{"compound": "polar orthorhombic (Pca21) Hf0.5Zr0.5O2 with Ca on 3.12% of the cation sites and compensating vacancies on 1.56% of the O sites", "system": "clamped to the polar phase's (001) plane at 0% biaxial strain, in its own lowest orientation, one quasi-random Zr16Hf15CaO63 cell", "method": "r2SCAN+rVV10", "average QTAIM atomic charge of Ca [e]": 1.58, "average QTAIM atomic charge of Hf [e]": 2.73, "average QTAIM atomic charge of Zr [e]": 2.69, "average QTAIM atomic charge of O [e]": -1.36}